DFT results

amorphous SiO$_2$ surface bearing 4.1 OH groups per nm², reaction O-H* + O-Hf(OH)3* → (O)2Hf(OH)2* + H2O (condensation; following O-H* + HfCl4 → O-HfCl3* + HCl and then O-HfCl3* + H2O → O-HfCl2(OH)* + HCl and then O-HfCl2(OH)* + H2O → O-HfCl(OH)2* + HCl and then O-HfCl(OH)2* + H2O → O-Hf(OH)3* + HCl; the grafted Hf is bonded to one O and one OH of the surface), 1.45 nm² cell by RPBE//r²SCAN+rVV10 (remark: not checked against measurements; may be largely strain; one patch of a glass that a learned potential made) => E$_a$ 0.76 eV, reverse barrier height with respect to the products in their adsorbed state 0.41 eV, max(E$_j$ − E$_i$) over all states i and later states j of the reaction path, including the desorbed state 0.76 eV
Si(100)-(2×1):H with one H per dimer atom, reaction H2 → H* + H* (opening one of the surface's Si-Si bonds), 1.18 nm² cell by HSE06-D3(BJ)//r²SCAN+rVV10 (remark: r2SCAN+rVV10 missed its lab check on barriers) => activation barrier from the adsorbed state 2.50 eV, transition-state level, with the zero of energy at the separated reactants 2.42 eV